aluminum arsenide (F4̄3m), one-dimensional strain normal to (111), laterally clamped by DFT (PBEsol) → Cauchy stress at 18% tensile strain 14.0 GPa, Cauchy stress at 19.5% tensile strain 13.7 GPa, Cauchy stress at 21% tensile strain 13.2 GPa
nickel germanide (Pnma), isostructural with MnP, axes chosen so that b < a < c, pulled parallel to [010], only the axial stress nonzero by DFT (r2SCAN) → Cauchy stress at 1% tensile strain 1.19 GPa, Cauchy stress at 2.5% tensile strain 2.89 GPa, Cauchy stress at 5% tensile strain 5.72 GPa, Cauchy stress at 7.5% tensile strain 8.58 GPa, Cauchy stress at 8.8% tensile strain 9.99 GPa, Cauchy stress at 10% tensile strain 11.3 GPa
ruthenium (Fm3̄m), one-dimensional strain normal to (111), laterally clamped by RPBE → Cauchy stress at 1.2% tensile strain 6.81 GPa, Cauchy stress at 3% tensile strain 15.9 GPa
BaF2 (Fm-3m), fluorite-type structure, in tension along [100], other stresses relaxed by DFT (PBEsol) (remark: past the first instability in r2SCAN) → Cauchy stress at 32.5% tensile strain 24.5 GPa, Cauchy stress at 35% tensile strain 25.9 GPa, Cauchy stress at 37.5% tensile strain 27.0 GPa, Cauchy stress at 40% tensile strain 27.9 GPa, Cauchy stress at 42.5% tensile strain 28.5 GPa, Cauchy stress at 45% tensile strain 28.9 GPa